## trigonal GaScYN$_{3}$ (space group #156)
PBEsol results
lattice constant a: 3.233 Å
lattice constant c: 7.690 Å
density: 5.860 g/cm³
mean distance to the nearest neighbour: 2.239 Å
shortest distance from Ga to its first shell of neighbours: 2.185 Å
longest distance from Ga to its first shell of neighbours: 2.214 Å

## tetragonal SiGa (space group #119)
PBE results
lattice constant a: 5.024 Å
lattice constant c: 2.733 Å
density: 4.710 g/cm³
mean distance to the nearest neighbour: 2.603 Å

## hexagonal ordered W$_{0.5}$Mo$_{0.5}$Ru$_{3}$ (space group #187)
PBEsol results
lattice constant a: 5.441 Å
lattice constant c: 4.316 Å
density: 13.30 g/cm³
mean distance to the nearest neighbour: 2.668 Å
shortest distance from Ru to its first shell of neighbours: 2.668 Å
longest distance from Ru to its first shell of neighbours: 2.730 Å

## hexagonal ordered PdTe$_{0.5}$Se$_{0.5}$ (space group #187), at 1 GPa
PBEsol results
lattice constant a: 4.255 Å
lattice constant c: 17.63 Å
density: 7.562 g/cm³
mean distance to the nearest neighbour: 2.507 Å
shortest distance from Te to its first shell of neighbours: 2.456 Å
longest distance from Te to its first shell of neighbours: 2.594 Å

## PbSnF4 (space group C2221)
r2SCAN results
lattice constant a: 7.110 Å
lattice constant b: 7.231 Å
lattice constant c: 8.183 Å
density: 6.346 g/cm³
mean distance to the nearest neighbour: 2.200 Å
shortest distance from Sn to its first shell of neighbours: 2.110 Å
measured: PbSnF4 (tetragonal, P4/nmm): density 6.57 g/cm³ (X-ray density)

## monoclinic V$_{4}$Fe$_{3}$SrO$_{12}$ (space group #12)
PBE+U results
lattice constant a: 10.56 Å
lattice constant b: 7.589 Å
lattice constant c: 7.506 Å
β of the conventional cell: 134.6 °

## H3OF, sheet
PBE results
lattice constant a: 4.140 Å
lattice constant b: 6.754 Å
height between the outermost atoms: 1.790 Å

## CeTe$_{3}$, sheet
LDA results
lattice constant a: 4.331 Å
mean distance to the nearest neighbour: 3.124 Å
height between the outermost atoms: 8.902 Å
shortest distance from Te to its first shell of neighbours: 3.062 Å
longest distance from Te to its first shell of neighbours: 3.236 Å

## hexagonal TiAgSc$_{2}$N$_{4}$ (space group #187), -1.5% biaxial strain in the (0001) plane
PBEsol results
lattice constant a: 3.524 Å
lattice constant c: 9.294 Å
density: 5.013 g/cm³
mean distance to the nearest neighbour: 2.029 Å
shortest distance from Ag to its first shell of neighbours: 2.034 Å
longest distance from Ag to its first shell of neighbours: 2.034 Å

## orthorhombic Ir$_{2}$RuWO$_{8}$ (space group #65), -1% biaxial strain in the (100) plane
PBE results
lattice constant a: 6.538 Å
lattice constant b: 6.575 Å
lattice constant c: 6.127 Å
density: 10.05 g/cm³
mean distance to the nearest neighbour: 1.958 Å
shortest distance from Ir to its first shell of neighbours: 1.991 Å

## orthorhombic SnTiPb$_{2}$O$_{6}$ (space group #25)
PBEsol results
lattice constant a: 3.995 Å
lattice constant b: 7.928 Å
lattice constant c: 4.150 Å
density: 8.551 g/cm³
mean distance to the nearest neighbour: 2.045 Å
shortest distance from Sn to its first shell of neighbours: 2.005 Å

## hexagonal CrNa$_{8}$O$_{6}$ (space group #185)
PBE+U results
lattice constant a: 6.368 Å
lattice constant c: 12.75 Å